Relaxed structures from a DFT study of SiHF2 adsorbed on Si-terminated ZrSi2(021) (axes c < a < b)

They can include metastable forms and reference structures, such as a clean host or a free molecule. Learned potentials proposed many of the starting structures, and made any amorphous part.

A slab (F2HSi37Zr18), relaxed in rev-vdW-DF2 with the first 30 atoms held:
58
Lattice="9.9472 0 0 -3.7619 9.2084 0 0 0 25" pbc="T T F"
Si 2.498 0.55 6
Si 4.559 3.619 6
Si 6.621 6.689 6
Si 7.399 1.712 6.352
Si -0.487 4.781 6.352
Si 1.575 7.851 6.352
Zr 9.669 0.187 7.045
Zr 1.783 3.256 7.045
Zr 3.845 6.326 7.045
Zr 4.782 1.242 7.301
Zr 6.844 4.311 7.301
Zr -1.041 7.381 7.301
Si -0.833 2.787 7.994
Si 1.229 5.856 7.994
Si 3.291 8.926 7.994
Si 2.007 0.879 8.345
Si 4.068 3.949 8.345
Si 6.13 7.018 8.345
Si 5.917 2.707 9.291
Si -1.969 5.777 9.291
Si 0.093 8.846 9.291
Si 8.756 0.8 9.642
Si 0.871 3.869 9.642
Si 2.932 6.939 9.642
Zr 3.141 2.345 10.335
Zr 5.202 5.414 10.335
Zr -2.683 8.484 10.335
Zr 6.14 0.33 10.591
Zr 8.202 3.4 10.591
Zr 0.316 6.469 10.591
Si 0.506 1.887 11.281
Si 2.577 4.96 11.275
Si 4.63 8.017 11.275
Si -0.395 9.174 11.639
Si 5.41 3.059 11.66
Si -2.486 6.113 11.66
Si 7.243 1.823 12.583
Si -0.648 4.883 12.583
Si 1.421 7.955 12.589
Si 2.274 2.953 13.021
Si 4.331 6 13.001
Si -3.573 9.056 13.021
Zr 4.595 1.387 13.62
Zr -1.246 7.5 13.62
Zr 6.628 4.456 13.651
Zr -0.416 2.506 13.873
Zr 1.676 5.557 13.866
Zr 3.736 8.625 13.866
Si 1.95 0.918 14.392
Si 3.904 4.089 14.546
Si 5.938 7.117 14.546
Si 7.003 1.948 14.918
Si -0.855 5.058 14.917
Si 1.202 8.101 14.926
H -0.324 2.441 16.008
Si 0.939 1.598 16.344
F 0.36 0.443 17.288
F 1.787 2.575 17.285

A slab (F2HSi37Zr18), relaxed in rev-vdW-DF2 with the first 30 atoms held:
58
Lattice="9.9472 0 0 -3.7619 9.2084 0 0 0 25" pbc="T T F"
Si 2.498 0.55 6
Si 4.559 3.619 6
Si 6.621 6.689 6
Si 7.399 1.712 6.352
Si -0.487 4.781 6.352
Si 1.575 7.851 6.352
Zr 9.669 0.187 7.045
Zr 1.783 3.256 7.045
Zr 3.845 6.326 7.045
Zr 4.782 1.242 7.301
Zr 6.844 4.311 7.301
Zr -1.041 7.381 7.301
Si -0.833 2.787 7.994
Si 1.229 5.856 7.994
Si 3.291 8.926 7.994
Si 2.007 0.879 8.345
Si 4.068 3.949 8.345
Si 6.13 7.018 8.345
Si 5.917 2.707 9.291
Si -1.969 5.777 9.291
Si 0.093 8.846 9.291
Si 8.756 0.8 9.642
Si 0.871 3.869 9.642
Si 2.932 6.939 9.642
Zr 3.141 2.345 10.335
Zr 5.202 5.414 10.335
Zr -2.683 8.484 10.335
Zr 6.14 0.33 10.591
Zr 8.202 3.4 10.591
Zr 0.316 6.469 10.591
Si 0.506 1.878 11.276
Si 2.567 4.959 11.299
Si 4.638 8.031 11.274
Si 5.428 3.034 11.634
Si -2.47 6.128 11.655
Si -0.421 9.179 11.657
Si 7.242 1.817 12.592
Si -0.634 4.892 12.58
Si 1.416 7.945 12.58
Si 2.244 2.912 13.023
Si 4.338 6.029 13.013
Si -3.551 9.063 13.01
Zr 4.579 1.36 13.607
Zr 6.657 4.456 13.599
Zr -1.253 7.523 13.646
Zr -0.386 2.483 13.869
Zr 1.655 5.567 13.902
Zr 3.739 8.625 13.867
Si 4.013 3.995 14.36
Si 1.821 0.981 14.553
Si 5.961 7.143 14.551
Si 7.02 1.967 14.929
Si -0.886 5.014 14.912
Si 1.211 8.125 14.913
F 1.99 5.307 16.391
Si 3.436 4.511 16.541
H 4.302 5.413 17.345
F 3.092 3.236 17.453

A slab (F2HSi37Zr18), relaxed in rev-vdW-DF2 with the first 30 atoms held:
58
Lattice="9.9472 0 0 -3.7619 9.2084 0 0 0 25" pbc="T T F"
Si 2.498 0.55 6
Si 4.559 3.619 6
Si 6.621 6.689 6
Si 7.399 1.712 6.352
Si -0.487 4.781 6.352
Si 1.575 7.851 6.352
Zr 9.669 0.187 7.045
Zr 1.783 3.256 7.045
Zr 3.845 6.326 7.045
Zr 4.782 1.242 7.301
Zr 6.844 4.311 7.301
Zr -1.041 7.381 7.301
Si -0.833 2.787 7.994
Si 1.229 5.856 7.994
Si 3.291 8.926 7.994
Si 2.007 0.879 8.345
Si 4.068 3.949 8.345
Si 6.13 7.018 8.345
Si 5.917 2.707 9.291
Si -1.969 5.777 9.291
Si 0.093 8.846 9.291
Si 8.756 0.8 9.642
Si 0.871 3.869 9.642
Si 2.932 6.939 9.642
Zr 3.141 2.345 10.335
Zr 5.202 5.414 10.335
Zr -2.683 8.484 10.335
Zr 6.14 0.33 10.591
Zr 8.202 3.4 10.591
Zr 0.316 6.469 10.591
Si 0.504 1.888 11.299
Si 2.576 4.96 11.277
Si 4.628 8.016 11.274
Si -0.394 9.175 11.634
Si 5.414 3.057 11.657
Si -2.483 6.109 11.655
Si 7.251 1.824 12.58
Si -0.646 4.877 12.581
Si 1.418 7.957 12.592
Si 2.276 2.961 13.024
Si 4.337 5.999 13.01
Si -3.58 9.052 13.013
Zr 4.596 1.386 13.607
Zr 6.632 4.454 13.646
Zr -1.246 7.5 13.599
Zr -0.405 2.502 13.902
Zr 1.679 5.558 13.869
Zr 3.738 8.624 13.867
Si 1.941 0.912 14.361
Si 3.904 4.083 14.553
Si 5.95 7.128 14.55
Si 7.006 1.945 14.913
Si -0.853 5.064 14.912
Si 1.195 8.106 14.929
F -0.04 2.29 16.39
Si 1.239 1.247 16.541
H 0.724 0.103 17.337
F 2.289 2.04 17.458

A slab (F2HSi37Zr18), relaxed in rev-vdW-DF2 with the first 30 atoms held:
58
Lattice="9.9472 0 0 -3.7619 9.2084 0 0 0 25" pbc="T T F"
Si 2.498 0.55 6
Si 4.559 3.619 6
Si 6.621 6.689 6
Si 7.399 1.712 6.352
Si -0.487 4.781 6.352
Si 1.575 7.851 6.352
Zr 9.669 0.187 7.045
Zr 1.783 3.256 7.045
Zr 3.845 6.326 7.045
Zr 4.782 1.242 7.301
Zr 6.844 4.311 7.301
Zr -1.041 7.381 7.301
Si -0.833 2.787 7.994
Si 1.229 5.856 7.994
Si 3.291 8.926 7.994
Si 2.007 0.879 8.345
Si 4.068 3.949 8.345
Si 6.13 7.018 8.345
Si 5.917 2.707 9.291
Si -1.969 5.777 9.291
Si 0.093 8.846 9.291
Si 8.756 0.8 9.642
Si 0.871 3.869 9.642
Si 2.932 6.939 9.642
Zr 3.141 2.345 10.335
Zr 5.202 5.414 10.335
Zr -2.683 8.484 10.335
Zr 6.14 0.33 10.591
Zr 8.202 3.4 10.591
Zr 0.316 6.469 10.591
Si 0.518 1.878 11.29
Si 2.575 4.956 11.259
Si 4.631 8.023 11.259
Si 5.382 3.061 11.669
Si -2.5 6.137 11.663
Si -0.427 9.202 11.685
Si 7.215 1.84 12.576
Si -0.687 4.915 12.589
Si 1.378 7.979 12.643
Si 4.294 6.03 12.936
Si 2.289 2.932 13.018
Si -3.565 9.057 13.01
Zr 6.6 4.477 13.646
Zr 4.588 1.415 13.696
Zr -1.275 7.508 13.699
Zr -0.426 2.521 13.829
Zr 1.66 5.539 13.832
Zr 3.74 8.643 13.853
Si 1.7 1.067 14.502
Si 3.911 4.159 14.5
Si 5.882 7.097 14.518
Si 7.059 1.978 14.916
Si -0.864 5.019 14.937
Si 1.3 7.998 15.019
H -1.542 7.8 15.66
Si -0.606 9.172 15.951
F 4.119 1.407 16.075
F -0.842 8.972 17.528

A slab (F2HSi37Zr18), relaxed in rev-vdW-DF2 with the first 30 atoms held:
58
Lattice="9.9472 0 0 -3.7619 9.2084 0 0 0 25" pbc="T T F"
Si 2.498 0.55 6
Si 4.559 3.619 6
Si 6.621 6.689 6
Si 7.399 1.712 6.352
Si -0.487 4.781 6.352
Si 1.575 7.851 6.352
Zr 9.669 0.187 7.045
Zr 1.783 3.256 7.045
Zr 3.845 6.326 7.045
Zr 4.782 1.242 7.301
Zr 6.844 4.311 7.301
Zr -1.041 7.381 7.301
Si -0.833 2.787 7.994
Si 1.229 5.856 7.994
Si 3.291 8.926 7.994
Si 2.007 0.879 8.345
Si 4.068 3.949 8.345
Si 6.13 7.018 8.345
Si 5.917 2.707 9.291
Si -1.969 5.777 9.291
Si 0.093 8.846 9.291
Si 8.756 0.8 9.642
Si 0.871 3.869 9.642
Si 2.932 6.939 9.642
Zr 3.141 2.345 10.335
Zr 5.202 5.414 10.335
Zr -2.683 8.484 10.335
Zr 6.14 0.33 10.591
Zr 8.202 3.4 10.591
Zr 0.316 6.469 10.591
Si 0.509 1.891 11.265
Si 2.571 4.948 11.264
Si 4.635 8.015 11.289
Si 5.393 3.072 11.682
Si -2.487 6.106 11.666
Si -0.423 9.201 11.66
Si 7.212 1.845 12.594
Si -0.667 4.896 12.595
Si 1.404 7.969 12.576
Si 2.241 2.924 12.964
Si 4.308 5.986 13.006
Si -3.532 9.146 12.974
Zr -1.247 7.534 13.622
Zr 4.549 1.395 13.651
Zr 6.629 4.447 13.755
Zr 3.71 8.646 13.825
Zr -0.394 2.493 13.86
Zr 1.677 5.563 13.853
Si 5.953 7.178 14.395
Si 1.833 1.02 14.539
Si 3.809 4.006 14.517
Si 7.039 1.93 14.939
Si -0.812 5.046 14.932
Si 1.215 8.099 14.911
H 6.489 4.495 15.885
Si 6.081 5.948 16.316
F 4.781 5.72 17.224
F 7.231 6.352 17.359
